Computed values

Calculations on a (110) slab of AgMgY$_2$ (≈10 Å thick, Ag → Cd substitution at the outermost Ag sites) with DFT (PBEsol) yield a mean density of states in a window of roughly ±0.2 eV centred on E$_F$ of 1.231 states/eV per atom.